Ba3Al3P5 in R-3c by r2SCAN+SOC => undoped conductivity over relaxation time (a, 900 K) 0.00013 ×10¹⁸ per Ω m s, undoped conductivity over relaxation time (c, 900 K) 0.00012 ×10¹⁸ per Ω m s
K3Ca2RuO6 in C2/m by r²SCAN => highest phonon frequency 595 cm-1, mean phonon frequency 290 cm-1, Debye temperature of the mean phonon frequency 557 K, widest phonon gap 31 cm-1, zero point energy 54.0 meV/atom, isochoric specific heat at 298 K 0.632 J/(g K)
BiGa2OF7 in Imm2, holes by HSE06+SOC => Seebeck coefficient at 600 K (doping 1e+18 per cm³) 786 μV/K, Seebeck coefficient at 600 K (doping 1e+19 per cm³) 588 μV/K, Seebeck coefficient at 600 K (doping 1e+20 per cm³) 390 μV/K, Seebeck coefficient at 600 K (doping 1e+21 per cm³) 190 μV/K
TlHoS2 in R-3m, at 300 kelvin by r2SCAN+rVV10 => frequency below which heat is carried (50%) 63 cm-1, frequency below which heat is carried (90%) 129 cm-1